formula	symmetry	system	method	ML-potential ΔE_ads(OH) on the ML-relaxed, not DFT-relaxed, structure [eV]	ML-potential ΔE_ads(OOH) on the ML-relaxed, not DFT-relaxed, structure [eV]	ΔΔE_ads(OH − OOH) (relaxed and evaluated with the same ML potential, not DFT-relaxed) [eV]
Au2 Bi4 Sr1	P42/mnm, tetragonal	(110)-oriented surface, slab: large	learned potential, on a structure that it relaxed and DFT didn't	0.46	4.15	-3.689